Calculated properties

Mn1 Mo2 Zr1 (F-43m, cubic), in the TiMo2Mn lattice by DFT-PBEsol → nearest-neighbor distance averaged over all atoms 2.631 Å, average of the 8 shortest interatomic distances from the Zr site 2.631 Å
O6 Sn1 V2 (C2/c, monoclinic), in the Ta2SnO6 lattice by DFT-r2SCAN → nearest-neighbor distance averaged over all atoms 1.774 Å, average of the 6 shortest interatomic distances from the V site 1.986 Å
Au1 In2 Ni5 (I4/mmm, tetragonal), in the CoNi5In2 lattice by DFT-PBEsol → nearest-neighbor distance averaged over all atoms 2.604 Å, average of the 12 shortest interatomic distances from the Au site 2.606 Å
Gd2 O7 Sn2 (Fd-3m, cubic), strained +3.6% in shear between [110] and [001] by DFT-PBEsol → nearest-neighbor distance averaged over all atoms 2.110 Å, shortest bond length from O to its first coordination sphere 2.040 Å, longest O–neighbour distance in the first coordination sphere 2.284 Å
Hg1 Se3 Te3 Zn5 (P3m1, trigonal), in the Cd5HgSe3Te3 lattice by DFT-PBEsol → nearest-neighbor distance averaged over all atoms 2.658 Å, average of the 4 shortest interatomic distances from the Zn site 2.713 Å
Ag1 Br6 Ni1 (C2/m, monoclinic), in the PdAgBr6 lattice by r2SCAN+D3(BJ) → nearest-neighbor distance averaged over all atoms 2.434 Å, average of the 6 shortest interatomic distances from the Ni site 2.410 Å
S7 Sn3 Te1 Ti1 (P3m1, trigonal), +2.4% [11-20] uniaxial strain, lateral dimensions fixed by r2SCAN+rVV10 → nearest-neighbor distance averaged over all atoms 2.569 Å, shortest bond length from Te to its first coordination sphere 2.898 Å, longest Te–neighbour distance in the first coordination sphere 2.899 Å
Na1 S1 Se1 Y1 (R3m, rhombohedral), strained +1.5% in shear between [0001] and [1-100] by DFT-HSE06 → nearest-neighbor distance averaged over all atoms 2.816 Å, shortest bond length from S to its first coordination sphere 2.748 Å, longest S–neighbour distance in the first coordination sphere 2.982 Å